Simulation summary

r2SCAN on r2SCAN+rVV10 geometries gives an N atom (in C2H7GaN; bonded to 2 H and Ga; accepting 2 H bonds from N, donating an H bond to N) of the adsorbed product of the step N-GaEt2* + NH3 → N-GaEt(NH2)* + C2H6 (earlier: GaEt3 binds at N-H and loses Et as C2H6) on (0001) surface of β-Si3N4 with NH2 and NH coverages of 6.0 and 6.0 nm⁻² (coverage 0.67 per nm²) (remark: the product may have lower forms) a ground-state Bader charge of N of -1.43 e, a Bader charge on N in the core-hole state, including the charge of the hole of -1.31 e and an increase in the adsorbate's Bader electron population with the core hole (an overestimate of the charge transfer) of 0.25.